DFT results

When the (111) face of Rb2SbCl6 (space group Fm-3m) (11.7 Å film) is calculated with PBEsol, the work function Φ is 5.21 eV.